{"formula": "orthorhombic CrMgMoO₄", "sg": "Imma", "xc": "r²SCAN+U", "density [g/cm^3]": 4.99, "signed distance to the hull of all other phases (positive above) [meV/atom]": 12}
{"formula": "Ni3PS4", "sg": "C2", "xc": "r2SCAN", "density [g/cm^3]": 4.35, "signed distance to the hull of all other phases (positive above) [meV/atom]": 163, "atomization energy per atom [eV/atom]": 3.95, "DOS at the Fermi level [per eV per atom]": 0.30}
{"formula": "rhombohedral F₆HgNi", "sg": "R3̄m", "xc": "r2SCAN", "density [g/cm^3]": 6.72, "signed distance to the hull of all other phases (positive above) [meV/atom]": 43, "atomization energy per atom [eV/atom]": 2.95}
{"formula": "monoclinic Cs₂NaS₄Sb", "sg": "C2", "xc": "r²SCAN+rVV10", "density [g/cm^3]": 3.29, "atomization energy per atom [eV/atom]": 3.25}